- Na5Ca2Al(PO4)4 (space group Cc): DFT-r2SCAN distance to the convex hull 3 meV atom⁻¹, energy of cohesion 5.32 eV atom⁻¹, crystal density 2.85 g/cc